DFT results

Compound  Space group  System  Functional  Surface energy [J/m²]
beta-Nb2C  P-31m  (10-10) surface, 10.9 Å film  DFT-PBEsol  3.29